Calculated properties

When the (0001) surface of InGaO3 (R-3) (18.8 Å film) is calculated with PBE0@PBE, the electron affinity (EA) is 3.84 eV. When the (001) surface of NaSb (P2_1/c) (16.4 Å film) is calculated with HSE06@PBE, the electron affinity (EA) is 2.53 eV. When a sheet of TiPI (P3m1) (1 layer) is calculated with PBE+D3(BJ) (remark: doubtful), the electron affinity (EA) is 3.79 eV. We ran rev-vdW-DF2 on the (100) surface of SnPbGe2 (Pmn2_1) (4.4 Å film) and found that its electron affinity (EA) is 4.32 eV. We ran PBEsol on the (001) surface of ferruccite (NaBF4) (13.7 Å film) and found that its electron affinity (EA) is 1.53 eV. When the (100) surface of KAg2AsO4 (I-42m) (11.8 Å film) is calculated with r2SCAN+D4, the electron affinity (EA) is 4.49 eV. We ran PBE+D3 on the (001) surface of rock-salt AgCl (Fm-3m) (10.9 Å film) and found that its electron affinity (EA) is 4.32 eV. In the lab, AgCl (Fm-3m) shows an electron affinity of 3 eV. We ran RPBE on a sheet of WSSe (P-3m1) (4 layers) and found that its electron affinity (EA) is 4.23 eV.